Bi8Se3S (P3m1) was studied in GFN1-xTB (tight binding) (remark: doubtful: it relaxed to a cell whose proportions differ from the given one's by over 8%), where its min. optical phonon freq. at Γ (imag. as negative) equals 29.81 1/cm.

ReS4Tl (No. 141) was studied in PBEsol, where its calculated E_g (direct) equals 1.082 eV.